First-principles data

Task: estimate the r2SCAN result for a (015)-oriented surface of Ta3W [Immm, no. 71].
Answer: work function Φ 4.1 eV